DFT results

BiGaO₃ [I4/mcm], at the lattice parameters of BiAlO₃ by DFT-PBE => computed E_g 1.43 eV
2H-copper(I) gallium oxide by WC => effective mass of electrons 0.47 m_0
bismuth oxyselenide (Bi₂O₂Se) [I4/mmm], uniaxial strain ε = -1.5% along [001] by PET-OMat-S (machine-learned potential) (remark: without LO-TO splitting) => maximum zone-center phonon frequency (no LO-TO splitting) 412 cm-1
Mo₂RhNiAl₄ [R3̄m], 8 GPa by WC => electronic density of states near the Fermi level (within about 0.2 eV) 1.064 states/eV per atom
Zr₄Ta₃N₇ [C2/m] by DFT-PBEsol => ΔE_f -1.59 eV/atom
B₃NAs₂ [Imm2] by GFN1-xTB (tight binding) (remark: doubtful) => effective mass of electrons 0.56 m_0
K5CuSb2 [R-3m], +1.2% biaxial strain in the (0001) plane by PBEsol0 => computed E_g 2.05 eV
Ba₂SrTi₃O₉ [P3m1] by DFT-PBE => ΔE_f -3.11 eV/atom